First-principles data

* rhombohedral PbSb2Te4 [R-3m, #166], temperature: 300, mass of: Sb, mass: 209.0: Boltzmann equation in r2SCAN+rVV10, with Sb's mass set to 209 phonon MFP at 50% κ_L accumulation at 300 K from the r2SCAN BTE with the atomic mass of one element modified 10.2 nm
* trigonal Ti2In [P-3m1, #164]: DFT (r2SCAN) shear modulus of elasticity 54 GPa, E 139 GPa